DFT results

Q: What does DFT-r2SCAN give for tetragonal Sc₃Ir₂Zn (P4/mmm) (remark: doubtful)?
A: The density of states within about 0.2 eV of the Fermi level is 0.274 states/eV per atom.

Task: estimate the DFT-r2SCAN result for hexagonal HfTa₂Nb₃N₆ (P6̄m2).
Answer: density of states within about 0.4 eV of the Fermi level 0.213 states/eV per atom